Computed values

| Compound | Symmetry | Case | Method | Remark | Result |
|---|---|---|---|---|---|
| In₂GaNSb₂ | P3m1, no. 156 | +3% biaxial strain in the (11-20) plane | HSE06 | - | density of states within about 0.2 eV of the Fermi level 0.139 states/eV per atom |
| Pt₄BP | P4/mmm, no. 123 | - | mBEEF | - | density of states within about 0.2 eV of the Fermi level 0.279 states/eV per atom |
| RhZnSn | F4̄3m, no. 216 | - | HSE06 | - | density of states within about 0.2 eV of the Fermi level 0.407 states/eV per atom; mean Fermi velocity 10.53 10⁵ m/s; shear modulus (Hill average) 25.81 GPa; Young's modulus (Hill average) 72.23 GPa; elastic constant C11 149.5 GPa; elastic constant C12 104.8 GPa |
| Au2SnSb | R3m | - | vdW-DF-cx | - | density of states within about 0.2 eV of the Fermi level 0.445 states/eV per atom; mean Fermi velocity 9.641 10⁵ m/s |
| HfRhPt | P6₃/mmc, no. 194 | - | PBEsol | - | density of states within about 0.2 eV of the Fermi level 0.590 states/eV per atom; shear modulus (Hill average) 55.54 GPa; Young's modulus (Hill average) 154.0 GPa; elastic constant C11 345.6 GPa; elastic constant C12 209.6 GPa; elastic constant C13 129.5 GPa |
| Y₃Pd₂Zn | P4/mmm, no. 123 | - | r2SCAN+SOC | - | density of states within about 0.2 eV of the Fermi level 0.606 states/eV per atom |
| CsRbAuF6 | Cm | +3% biaxial strain in the (010) plane, other dimensions held | PBEsol | doubtful: the average over energy may be far from the value at the Fermi level itself, and can even change the other way | density of states within about 0.2 eV of the Fermi level 0.598 states/eV per atom |
| Zr3FeO | Pm-3m | on the lattice of Zr3TiO | rSCAN | - | density of states within about 0.2 eV of the Fermi level 0.824 states/eV per atom; spin polarisation near the Fermi level -24.84 %; largest spin moment on one atom 3.096 μB |